Task: estimate the MACE-MPA-0 (machine-learned potential) result for CrNi$_6$Si (P4/mmm).
Answer: elastic modulus C$_{44}$ 128.3 GPa, ν$_H$ 0.290, polycrystalline P-wave velocity 6.358 km/s, speed of sound (shear waves, polycrystal) 3.457 km/s and θ$_D$ from the mean sound velocity 516.5 K

Task: estimate the PET-OMAD-S (machine-learned potential) result for Zr$_4$HfC$_4$ (I4/m).
Answer: elastic modulus C$_{44}$ 103.2 GPa, ν$_H$ 0.216, polycrystalline P-wave velocity 6.609 km/s, speed of sound (shear waves, polycrystal) 3.979 km/s and θ$_D$ from the mean sound velocity 541.9 K

Q: What does r2SCAN give for CdHgSe$_2$ (R3m)?
A: The elastic modulus C$_{44}$ is 12.40 GPa, the ν$_H$ is 0.372, the polycrystalline P-wave velocity is 3.244 km/s, the speed of sound (shear waves, polycrystal) is 1.464 km/s and the θ$_D$ from the mean sound velocity is 159.4 K.

Task: estimate the SevenNet-l3i5 (machine-learned potential) result for Mg2ZnAl (P63/mmc).
Answer: elastic modulus C$_{44}$ 10.23 GPa, ν$_H$ 0.405, polycrystalline P-wave velocity 4.222 km/s, speed of sound (shear waves, polycrystal) 1.684 km/s and θ$_D$ from the mean sound velocity 212.1 K

Q: What does MACE-MPA-0 (machine-learned potential) give for Sc$_5$Pt$_4$Li (P4/mmm)?
A: The elastic modulus C$_{44}$ is 42.61 GPa, the ν$_H$ is 0.319, the polycrystalline P-wave velocity is 3.807 km/s, the speed of sound (shear waves, polycrystal) is 1.963 km/s and the θ$_D$ from the mean sound velocity is 248.5 K.

Q: What does EAM (force field) give for Ta$_2$MoCo$_8$Ni (P3m1)?
A: The elastic modulus C$_{44}$ is 38.97 GPa, the ν$_H$ is 0.359, the polycrystalline P-wave velocity is 4.838 km/s, the speed of sound (shear waves, polycrystal) is 2.266 km/s and the θ$_D$ from the mean sound velocity is 326.0 K.

Task: estimate the PET-MAD-S 1.6 (machine-learned potential) result for Li$_2$CaAsP (I4mm).
Answer: elastic modulus C$_{44}$ 45.66 GPa, ν$_H$ 0.153, polycrystalline P-wave velocity 6.060 km/s, speed of sound (shear waves, polycrystal) 3.879 km/s and θ$_D$ from the mean sound velocity 483.5 K

Q: What does PET-OMAD-S (machine-learned potential) give for Li$_3$LaAg$_4$ (R$\bar{3}$m)?
A: The elastic modulus C$_{44}$ is 11.86 GPa, the ν$_H$ is 0.373, the polycrystalline P-wave velocity is 3.011 km/s, the speed of sound (shear waves, polycrystal) is 1.355 km/s and the θ$_D$ from the mean sound velocity is 170.1 K.

Task: estimate the PET-OMat-S (machine-learned potential) result for Hf5W4 (P-3m1).
Answer: elastic modulus C$_{44}$ 34.21 GPa, ν$_H$ 0.367, polycrystalline P-wave velocity 3.588 km/s, speed of sound (shear waves, polycrystal) 1.642 km/s and θ$_D$ from the mean sound velocity 205.9 K

Task: estimate the PET-MAD-S 1.6+D3(BJ) (machine-learned potential) result for Pt$_3$Nb$_2$S$_8$ (P$\bar{3}$m1).
Answer: elastic modulus C$_{44}$ 2.92 GPa and ν$_H$ 0.371

Q: What does SevenNet-l3i5 (machine-learned potential) give for YPt2NiGa4 (R-3m)?
A: The elastic modulus C$_{44}$ is 19.99 GPa, the ν$_H$ is 0.419, the polycrystalline P-wave velocity is 3.778 km/s, the speed of sound (shear waves, polycrystal) is 1.413 km/s and the θ$_D$ from the mean sound velocity is 188.1 K.

Task: estimate the PET-OMat-S (machine-learned potential) result for MoFeGa (I4mm).
Answer: elastic modulus C$_{44}$ 117.0 GPa, ν$_H$ 0.286, polycrystalline P-wave velocity 5.758 km/s, speed of sound (shear waves, polycrystal) 3.150 km/s and θ$_D$ from the mean sound velocity 440.1 K